Computed values

Ba3MnNb2O9 (barium manganese niobate) (P-3m1), neutral vacancy on the O sublattice (next to 1 Mn and 1 Nb), simulation box of 30 atoms by hybrid DFT (HSE06) => theoretical gap between filled and empty levels 0.000 eV, net spin moment of the cell 8 μB, largest spin moment on one atom 4.525 μB